DFT results

Within PBEsol at r2SCAN's lattice, B on the Si site complexed with B on the Si site (BSi–BSi) in low quartz (SiO<sub>2</sub>) (charge -1, C1 symmetry, local vibrational mode: the 3rd highest of 3, shared by the defect's B and B, in a phonon gap) (remark: its lab check passed, but had no case like this; may lie within the host's longitudinal optical band) is found to have a harmonic frequency of 829 cm⁻¹.
Within HSE06 on r2SCAN geometries (VASP), interstitial Li at the intrinsic stacking fault on (111) in GaP in F-43m (charge +1, relative to its lowest site in the bulk on the polar fault's lower-energy side) (remark: not checked against measurements; uncertain by about 0.005 eV from the potential step across the fault) is found to have a relative energy of the site coordinated by 3 P and 3 Ga atoms, 1.6 Å from the fault centre towards the cation-terminated face of 0.009 eV and a site energy at 4.3 Å from the fault center toward the anion face, next to 4 P of -0.005 eV.
Within rev-vdW-DF2, an ordered monolayer of the silanetriol C12H28O3Si (O-H* + R-Si(OH)3 → O-Si(OH)2R* + H2O, R = dodecyl) on surface-hydroxylated alpha-Al<sub>2</sub>O<sub>3</sub>(0001) with bridged OH groups at an areal density of 15.3 nm⁻² (grafting density 5.11 molecules/nm², 1 per simulation cell) (remark: this kind of calculation missed its lab check; the silanes aren't cross-linked) is found to have a coating thickness t (highest atom of the surface before coating to highest atom of the monolayer, H ignored) of 17.4 Å.
an intermediate of the gas-phase ligand exchange Ni(CH2CHCH2)Cp + Al(CH3)3 → Ni(CH3)Cp + Al(CH2CHCH2)(CH3)2 (singlet state, old and new bonds both present) was studied in ωB97M-V//ωB97X-D3(BJ) (remark: not checked against measurements), where its relative enthalpy at 298 K (vs. separated reactants) equals -6.0 kJ/mol.
vacancy-compensated Mg-doped Pca2₁ Hf<sub>0.5</sub>Zr<sub>0.5</sub>O<sub>2</sub>, Mg on 3.12% of cation sites and vacancies on 1.56% of O sites (Zr<sub>16</sub>Hf<sub>15</sub>MgO<sub>63</sub> SQS (one configuration), (001) film strained biaxially by -3%, collective polarization reversal with role reversal of polar and spacer layers) was studied in r2SCAN+rVV10 (remark: this method missed its lab check; real films switch at far lower fields), where its forward-switching intrinsic E<sub>c</sub>, from the steepest gradient of the energy–polarization path equals 12.2 MV/cm and its intrinsic switching field from the maximum slope of the energy path, backward equals 11.3 MV/cm.
A C atom (in CO; bonded to O, and to 3 Ru of the surface) of reacted W(CO)6 (split into C5O5W (on Ru) and CO (on Ru)) on uncovered (0001) face of ruthenium (θ = 0.99 nm⁻²) was studied in PBEsol ΔSCF on r2SCAN+rVV10 geometries (remark: its lab check passed, but had no case like this; other products may be lower), where its E<sub>B</sub>(C 1s) (E<sub>F</sub> = 0, calibrated to one experimental line) equals 285.23 eV.
Cl at the Σ11 (113)[1-10] symmetric tilt grain boundary in fcc Ir (substituting for Ir, 1.17 solute atoms per nm²) was studied in r²SCAN, where its minimum Cl–Ir separation equals 2.26 Å, its net Bader charge of the Cl solute atom equals -0.33 e and its grain boundary expansion relative to the clean boundary, measured along the boundary normal equals 0.02 Å.
Within ωB97M-V/C-PCM//B3LYP-D4, Ga–P bond cleavage in Ga(OH)<sub>2</sub>(H<sub>2</sub>O)-PH<sub>2</sub> (a cluster model of GaP) by OH⁻ in aqueous solution (2 additional explicit water molecules, 1 M etchant, hydrolysis) (remark: this method missed its lab check; the metal has fewer neighbors than in many solids, so may react far more easily than its film; the metal may hold too few waters; ωB97M-V's barriers on metals are below measured ones) is found to have a Gibbs free energy of activation ΔG‡ at 25 °C for the greatest climb from the reactants or any previously reached minimum of 97.3 kJ/mol and a base-10 logarithm of the per-bond Eyring rate in s⁻¹ at 25 °C and an etchant concentration of 1 mol L⁻¹ of -4.3.
Within harmonic transition-state theory on RPBE//rev-vdW-DF2, the reaction ScCl3* + AlI2* → AlClI2* + ScCl2* on Al/Sc-terminated Al3Sc(111) (remark: the barrier may be too low, as DFT didn't follow the whole path) is found to have a log10(k<sub>f</sub>/s⁻¹) at 200 °C, per site at unit coverages of 5.1, a log10(k<sub>f</sub>/s⁻¹) at 300 °C, per site at unit coverages of 6.4, a log10(k<sub>f</sub>/s⁻¹) at 400 °C, per site at unit coverages of 7.3 and a base-10 logarithm of the per-site reverse rate constant in s⁻¹ at 300 °C and unit coverages of 12.0.
the gas-phase dissociative ionization e⁻ + Al(vinyl)Cl → Al(vinyl) + Cl⁺ + 2 e⁻ was studied in B2GP-PLYP-D3(BJ)//ωB97X-D3(BJ) (remark: not checked against measurements), where its thermochemical onset at 0 K equals 16.47 eV.
Within RPA@PBEsol//r2SCAN+rVV10, SiH<sub>4</sub> adsorbed on the hydroxylated (10-10) surface of wurtzite ZnO carrying 3.0 terminal OH, 3.0 bridging OH and 3.0 H<sub>2</sub>O per nm² (not dissociated, surface concentration 0.75E14 cm-2) (remark: not checked against measurements) is found to have an adsorption energy E<sub>ads</sub> (negative = exothermic) of -0.17 eV.
Within PBE0-D3(BJ), the gas-phase reaction AlCl2(OtBu) → AlCl2 + OtBu is found to have a reactant Al-O distance to the leaving group of 1.661 Å, a Wiberg-Mayer bond order to the leaving group (total) of 0.83, a relaxed force constant of the bond that breaks of 438 N/m, a Bader charge of the leaving ligand in the reactant of -0.82 e and a D<sub>e</sub> to unrelaxed fragments of 468 kJ/mol.
an isolated Ca⁰–Fe⁰ atom pair (lowest electronic state found, relative to the separated-atom limit) was studied in scalar-relativistic LDA (remark: not checked against measurements), where its pair potential V(r) at r = 0.5 Å equals 983.5 eV, its pair potential V(r) at r = 0.6 Å equals 524.0 eV, its pair potential V(r) at r = 0.7 Å equals 280.5 eV, its pair potential V(r) at r = 0.8 Å equals 157.6 eV, its pair potential V(r) at r = 0.9 Å equals 92.16 eV and its pair potential V(r) at r = 1 Å equals 54.99 eV.
The reaction Ru(tmm)(CO)3 → Ru(tmm)(CO)2* + CO (Ru(tmm)(CO)3 = tricarbonyl(trimethylenemethane)ruthenium) at a full inhibitor layer of trimethoxy(propyl)silane (bound by Si(nPr)(OMe)3 + H* → SiC5H13O2* + CH4O; 2.0 per nm²) on amorphous TiO<sub>2</sub> with 4.1×10¹⁴ OH/cm² (1.46 nm² surface unit cell, gas-phase pressure of 10 Pa) was studied in transition-state theory on HSE06-D3(BJ)//r2SCAN+rVV10 (remark: not checked against measurements; one patch of a glass that a learned potential made; with estimated vibrations), where its log k (base 10, k in s⁻¹) for the surface reaction from the adsorbed state at 250 °C equals -5.7.
Within transition-state theory on ωB97M-V//r2SCAN+rVV10, PCl3 adsorbed on Si0.5Ge0.5(100)-(2×1), with one H on each dimer atom (1.22 nm² cell, gas at 10 Pa) (remark: not checked against measurements; one random arrangement of the alloy) is found to have a log10 θ<sub>eq</sub> of the intact molecule at 250 °C, neglecting reactions of -8.7.
Mo<sub>5</sub>Ge<sub>3</sub>C in #193 (cell and coordinates from the r²SCAN meta-GGA) was studied in r2SCAN with spin–orbit coupling, where its resistivity–mean free path product for transport along a, constant-λ approximation equals 23.8 ×10⁻¹⁶ Ω m², its ρ₀λ product along c (constant mean free path approximation) equals 9.28 ×10⁻¹⁶ Ω m² and its ρ×λ figure of merit (constant mean free path, from the isotropic average of the conductivity tensor) equals 15.6 ×10⁻¹⁶ Ω m².
Within r²SCAN, interstitial O in amorphous In-Ga-O with an In/Ga atomic ratio of 2/1 (charge -2, as an oxide ion, with O bonded to Ga at 1.82 Å, In at 2.09 Å, In at 2.12 Å) (remark: a learned potential made the glass) is found to have a largest harmonic vibrational wavenumber with only the defect atoms free to move of 689 cm⁻¹ and a Bader charge on that O atom of -1.30 e.
the gas-phase dissociative electron attachment e⁻ + RuMeCl3 → RuMeCl2 + Cl⁻ was studied in B2GP-PLYP-D3(BJ)//ωB97X-D3(BJ) (remark: not checked against measurements; a ground state's spin is unsure), where its thermochemical onset at 0 K equals -0.79 eV.
Within BEEF-vdW on rescaled rev-vdW-DF2 geometries, Ge in place of one Pt atom in the top plane of the Pt(111) surface (remark: the same calculation in rev-vdW-DF2 missed its lab check on pure metals) is found to have a Ge-for-Pt substitution energy vs. solid germanium and platinum of -1.31 eV and a segregation energy E<sub>seg</sub> with respect to the same type of site at a depth of 4.6 Å (negative if this site is favoured) of -0.46 eV.
Within RPBE, Mg at the fcc Cu Σ13 (510)[001] symmetric tilt boundary (one segregated atom for every 0.98 nm² of boundary) (remark: only its sign in r2SCAN was checked against measurements) is found to have a Δ(2γ_int) per solute atom in the Rice-Wang model, solute in the as-cleaved position (negative = embrittling) of 0.37 eV.
gaseous Ta(NtBu)H3 (name: (tert-butylimido)trihydridotantalum) was studied in ωB97X-D3(BJ), where its tantalum–nitrogen distance equals 1.736 Å, its r(Ta-H) (center to ligand) equals 1.797 Å, its H-Ta-H bond angle equals 115 ° and its bond angle ∠(H–Ta–N) equals 103 °.
Si on the Hf site complexed with Cu in an interstitial position (Si<sub>Hf</sub>–Cu<sub>i</sub>) in monoclinic HfO<sub>2</sub> in #14 (global-minimum configuration found for each charge state) was studied in DD-r2SCAN (remark: not checked against measurements), where its (+2/+1) thermodynamic transition level above the valence band edge equals 3.18 eV, its pressure coefficient of ε(+2/+1) − E<sub>V</sub> equals -4 meV/GPa and its pressure dependence of the (+2/+1) level depth below E<sub>C</sub>, d(E<sub>C</sub> − E<sub>T</sub>)/dP equals 12 meV/GPa.
Within GGA-PBEsol, the antipolar Pbca phase of ZrO<sub>2</sub> with Sc substituted on 6.25% of the cation sites and 1.56% of the O sites vacant for charge compensation (lattice-matched to the polar phase's (001) plane under +1% biaxial strain, own minimum-energy orientation, cation disorder from a single Zr<sub>30</sub>Sc<sub>2</sub>O<sub>63</sub> SQS) (remark: not checked against measurements) is found to have a smallest pseudocubic lattice constant of 4.989 Å, an intermediate edge length of the pseudocubic cell of 5.100 Å and a longest pseudocubic axis of 5.299 Å.
a bilayer of WSSe (S-W-Se from the bottom) on WSSe (Se-W-S from the bottom) in AbA AcA stacking (stacking sequence read from the bottom up, capital letters denote anions) was studied in DFT-LDA (remark: not checked against measurements), where its total energy relative to the AbA BaB configuration equals 66.45 meV per unit cell and its interlayer gap Δz between the interfacial atomic planes equals 3.604 Å.
Within LAK on r2SCAN geometries, an O atom (bonded to 3 In and 1 Zn; 2.82 Å from the defect) at an O vacancy holding one H (charge +1; as H on metal; the missing O was bonded to 3 In; nearest metals In at 2.1 Å, In at 2.3 Å, In at 2.5 Å, In at 3.1 Å and In at 3.2 Å) in amorphous ternary oxide containing indium and zinc in a mole ratio of 5 to 1 (remark: such values missed their lab check; a learned potential made the glass; the sign means little, as η is near 1) is found to have a ¹⁷O QCC (C_Q) of 2.17 MHz.
Within B2GP-PLYP-D3(BJ)//ωB97X-D3(BJ), the gas-phase dissociative ionization e⁻ + Si(OEt)4 → Si(OEt)3⁺ + OEt + 2 e⁻ (remark: not checked against measurements; a structure keeps a stray imaginary mode) is found to have a thermochemical onset at 0 K of 11.03 eV.
Within rev-vdW-DF2, an adlayer of CH3 on Si-terminated NbSi2(10-12) (1.53 nm² cell) (remark: not checked against measurements; the surface itself rearranges; may be far too high, as forms that rebuild the surface were set aside) is found to have a ΔE<sub>ads</sub> per adsorbate (mean, 9.8 nm^-2, negative = exothermic) of -2.04 eV.
wurtzite AlN with 25% Ca and 12.5% Ta on the cation sublattice (fully relaxed, single Al<sub>30</sub>Ca<sub>12</sub>Ta<sub>6</sub>N<sub>48</sub> SQS) was studied in GGA-PBEsol, where its static dielectric tensor component ε<sub>11</sub> = ε<sub>22</sub> at constant strain (3 ∥ c) equals 11.66 and its static k value along c at fixed strain equals 14.62.
Within r²SCAN, Sn_Si at the 90° Shockley partial in Si in #227 (Burgers vector 1/6⟨112⟩, line along ⟨110⟩, glide plane (111), core structure: glide set, with the double-period reconstruction, one defect per 15.4 Å of line) is found to have a shortest interatomic distance from Sn in the bulk crystal (charge state 0) of 2.53 Å, a Löwdin charge of Sn in the bulk, charge state 0 of 0.17 e and a ΔV<sub>rel</sub> (bulk, q = 0) of 11.8 Å³.
An O atom (bonded to 2 In, 1 Ga and 1 Zn; 3.43 Å from the defect) at an O vacancy holding one H (charge +1; as H on metal; the missing O was bonded to 1 In, 1 Ga and 1 Zn; nearest metals Zn at 2.0 Å, Ga at 2.0 Å, In at 2.5 Å, Ga at 2.7 Å and Ga at 3.1 Å) in non-crystalline InGaZnO<sub>4</sub> was studied in LAK on r2SCAN geometries (remark: such values missed their lab check; a learned potential made the glass; the sign means little, as η is near 1), where its ¹⁷O QCC (C_Q) equals 0.47 MHz.
An ordered monolayer of the alkyne C14H26 (R-C≡CH → RCC* + ½ H2, R = dodecyl) on clean W(110) single-crystal surface was studied in r2SCAN+rVV10 on rev-vdW-DF2 geometries (remark: this kind of calculation missed its lab check), where its surface density that minimises the energy per adsorbed molecule (3.54, 4.04 and 4.72 compared) equals 3.54 molecules/nm².
S on the O site (SO) in MgO (spin magnetic moments of 0 and 1 μB in charge states +4 and +3, respectively) was studied in r²SCAN (remark: one charge is never the lowest (negative U); the spin is unsure; an unsure charge correction; one charge would lose its carrier to a band), where its generalized coordinate change ΔQ, charge states +4/+3 equals 9.51 amu^½ Å and its largest atomic displacement between the +4 and +3 charge states equals 1.23 Å.